compound & space group & method & computed least direct gap [eV] \\
\hline
HfGeN2 & R3m & HSE06 & 2.61 \\
KLiS & P4/nmm & HSE06 & 4.20 \\